Computed values

According to PBE0-D3(BJ)//ωB97X-D3(BJ) (ωB97X-V for some structures), the protonolysis reaction MoF6(g) + HCOOH(g) → Mo(HCOO)F5(g) + HF(g) (remark: the same calculation in ωB97M-V missed its lab check on activation energies) has an activation enthalpy at 298 K (from separated reactants, singlet path) of 40.9 kJ/mol. According to r2SCAN-D4//ωB97X-D3(BJ), the gas-phase dissociative ionization e⁻ + RuOBr4 → RuBr4 + O⁺ + 2 e⁻ (remark: not checked against measurements) has a thermochemical threshold energy at 0 K of 17.33 eV.